Simulation summary

Y2ScAlO6 (R-3), (11-20)-oriented surface, 5.5 Å film | MACE-MPA-0 (machine-learned potential) | surface formation energy: 0.92 J/m^2
Ta2NbW5 (P2/m), Hf_Ta center (next to 2 Nb, 2 Ta and 4 W), 25% Hf | PBEsol+DMFT | largest screened d-shell local moment in the paramagnetic phase: 0.080 μ_B | largest equal-time local magnetic moment of any d shell: 1.714 μ_B
YScSe2 (R3m), (11-20) surface, 9.6 Å film | hybrid DFT (HSE06) | average DOS within approximately ±0.2 eV of the Fermi level: 0.438 states/eV per atom
TaAs (P63/mmc), (11-20)-oriented surface, 10.0 Å film | hybrid DFT (HSE06) | computed E_g: 0.00 eV
Cu2MoCl6 (R3), sheet, 1 layer | vdW-DF2 | work function φ: 5.87 eV
CaGe2O5 (P-1), Re_Ca center, 1 in 4 | DFT (LDA) (remark: doubtful: it includes the strain energy of another functional's geometry) | substitutional energy: 10.37 eV
PdAuAg4 (C2/m), (010)-oriented surface, 4.1 Å film | hybrid DFT (HSE06) (remark: doubtful) | average DOS within approximately ±0.2 eV of the Fermi level: 0.245 states/eV per atom
alpha-NbO2 (I41/a), V_Nb^0 center (site 1 of 2), 48-atom cell, Nb-rich | DFT (r2SCAN) (remark: doubtful) | energy of formation: 3.18 eV
Y2PTe (P63/mmc), (11-20)-oriented surface, 4.1 Å film | hybrid DFT (HSE06) | work function φ: 3.44 eV
YRhAl4Ge2 (R-3m), Co_Rh center, 1 in 4 | DFT (r2SCAN) | average DOS within approximately ±0.4 eV of the Fermi level: 0.257 states/eV per atom
Pt5Ag6, (100) slab, about 9 Å thick ({211} on the underlying cubic axes), with Au for the outermost Pt | vdW-DF-cx | work function φ: 4.89 eV
LaSnO (P4/nmm), (100)-oriented surface, 10.1 Å film | DFT (r2SCAN) (remark: doubtful) | average DOS within approximately ±0.2 eV of the Fermi level: 0.231 states/eV per atom
Ru6CuRhAl16 (C2/m) | DFT (PBEsol) | heat of formation: -0.59 eV/atom
RhFeNi2O6 (R3), Ni_Rh^0 center, 40-atom cell, from the pure elements | DFT (r2SCAN) | energy of formation: 0.07 eV
Sr5N2S2 (C2/m), (110)-oriented surface, 13.4 Å film | DFT (LDA) | E_vac − E_VBM: 3.45 eV
Mg5ZnO6 (R32), P substituting for O (site 1 of 3), 1 in 24 | DFT (PBEsol) | substitutional energy: 8.44 eV
YSc5Rh3Pd3 (Imm2) | DFT (PBEsol) | computed E_g: 0.00 eV
CaMg5Sc4 (P4/mmm), Lu_Sc center (next to 8 Mg and 6 Sc), 1 in 16 | rev-vdW-DF2 (remark: doubtful: it includes the strain energy of another functional's geometry) | substitutional energy: -0.05 eV
BaSrCu2S2F2 (P4mm), V_S^0 center (site 2 of 2), 32-atom cell, from the pure elements | DFT (r2SCAN) | energy of formation: 3.40 eV
Zr3Ni2PdAl3 (P-62m) | DFT (PBEsol) | heat of formation: -0.69 eV/atom
CsRbBa2AsSb (P4mm) | hybrid DFT (HSE06) | lattice parameter a: 5.869 Å | lattice parameter c: 8.533 Å | calculated density: 3.896 g/cc | average nearest-neighbor distance ⟨d_NN⟩: 3.421 Å | average Cs nearest-neighbor distance: 3.638 Å | average Rb nearest-neighbor distance: 3.533 Å
ZrI2, V_I^0 center (site 2 of 2) in a sheet, 36-atom cell | DFT (PBEsol) | vertical distance between the top and bottom atoms: 4.401 Å | mean radial shift ⟨Δr⟩ of the defect's first neighbours (negative if inward): 0.027 Å | maximum atomic displacement in the host lattice: 0.133 Å
WTi2Al3 (Amm2) | LAK | average DOS within approximately ±0.4 eV of the Fermi level: 0.628 states/eV per atom
Cu2PtNiAl4 (P4/mmm) | DFT (r2SCAN) | average DOS within approximately ±0.4 eV of the Fermi level: 0.221 states/eV per atom | isotropic shear modulus μ (Hill approximation): 61.95 GPa | Hill Young's modulus E_H: 165.2 GPa | elastic tensor component C11: 203.8 GPa | elastic tensor component C12: 145.4 GPa | elastic tensor component C13: 149.2 GPa
Cd3Zn3S4Te2 (Cm), neutral Zn-on-Cd antisite (site 3 of 3), 36-atom cell | DFT (r2SCAN) | computed largest gap near E_F: 0.869 eV | computed E_gap (HOMO-LUMO): 0.869 eV
ZnWO4 (P2/c), Ir_Zn center, 1 in 4 | hybrid DFT (HSE06) | computed E_gap (HOMO-LUMO): 0.000 eV
Ag3In2GaSe6 (C2), Cd_In center (site 1 of 3), 1 in 4 | hybrid DFT (HSE06) (remark: doubtful: it includes the strain energy of another functional's geometry) | substitutional energy: 1.16 eV
BaIr2BAs (I4mm), (100)-oriented surface, 11.9 Å film | hybrid DFT (HSE06) | work function φ: 3.67 eV
AcHgO6I (P312), F_i^0 center, 27-atom cell, from the pure elements | DFT (r2SCAN) | energy of formation: -0.83 eV
Al8P5As3 (Cm) | PET-OMat-S (machine-learned potential) | isotropic shear modulus μ (Hill approximation): 44.09 GPa | Hill Young's modulus E_H: 110.8 GPa | Voigt-Reuss-Hill Poisson ratio ν_VRH: 0.257 | empirical-model Hv: 6.658 GPa
Rh4NiIn5 (P4/mmm), (110)-oriented surface, 8.8 Å film | r2SCAN+rVV10 | average DOS within approximately ±0.2 eV of the Fermi level: 0.520 states/eV per atom
Pt4NiAg (P4/mmm) | r2SCAN+rVV10 | magnetic moment per atom: 0.31 μB/atom